Computed values

P2S3 (Pmn21), As substituting for P, 1 in 16 | MACE-MPA-0+D3(BJ) (machine-learned potential) (remark: doubtful: it relaxed to a cell whose proportions differ from the given one's by over 8%) | substitution energy E_sub 0.0 eV
layered perovskite Sr2RuO4, O-site Cl (Cl_O) (next to 1 Ru), substitution level 1/20 | DFT (PBEsol) | substitution energy E_sub 1.5 eV
K2YSbSe4 (P2/m), I substituting for Se (next to 1 Sb and 2 Y), 1 in 16 | PET-MAD-S 1.6 (machine-learned potential) | substitution energy E_sub 0.4 eV
2H-SnS2, Sn-site Ni (Ni_Sn), substitution level 1/9 | DFT-LDA (remark: doubtful: it includes the strain energy of another functional's geometry) | substitution energy E_sub 1.0 eV
La6Sn2NO (Fm-3m), N-site As (As_N), substitution level 1/4 | HSE06 hybrid DFT (remark: doubtful) | substitution energy E_sub 2.1 eV
SrCo2GeP (I4mm), Zn substituting for Ge, 1 in 5 | PET-OMat-S (machine-learned potential) | substitution energy E_sub 0.8 eV
Fe3Ge (Fm-3m), Ge-site Co (Co_Ge), substitution level 1/8 | DFT (PBEsol) | substitution energy E_sub 0.8 eV
WMo3Se6Te2 (Cm), Se-site P (P_Se) (site 1 of 3), substitution level 1/12 | SevenNet-l3i5 (machine-learned potential) (remark: doubtful: it includes the strain energy of another functional's geometry) | substitution energy E_sub 0.5 eV
Y5Sn3 (P63/mcm), Lu substituting for Y (15-fold site), 1 in 20 | PET-OMat-S (machine-learned potential) | substitution energy E_sub 0.2 eV
Si4C3Ge (Pmm2), C-site P (P_C) (site 2 of 2), substitution level 1/12 | DFT (PBEsol) | substitution energy E_sub 0.5 eV
LaGa6 (P4/nbm), Ge substituting for Ga (5-fold site), 1 in 24 | HSE06 hybrid DFT (remark: doubtful: it includes the strain energy of another functional's geometry) | substitution energy E_sub 0.0 eV
Ba5La3S8 (R-3m), Sr substituting for Ba (site 2 of 3), 1 in 10 | DFT (PBEsol) | substitution energy E_sub -0.2 eV
LaPt6Ga4 (P-6m2), Ga-site Si (Si_Ga) (9-fold site), substitution level 1/12 | r2SCAN meta-GGA | substitution energy E_sub -0.4 eV
GaAl3As3Sb (Amm2), Al-site Sn (Sn_Al) (next to 2 As and 2 Sb), substitution level 1/12 | DFT-LDA (remark: doubtful: it includes the strain energy of another functional's geometry) | substitution energy E_sub 1.3 eV
Ta4MoSe10 (Cm), Ta-site Bi (Bi_Ta) (site 3 of 4), substitution level 1/12 | rVV10 | substitution energy E_sub 3.4 eV
CuAsO4 (I-4), Cu-site Au (Au_Cu), substitution level 1/4 | r2SCAN meta-GGA | substitution energy E_sub 0.9 eV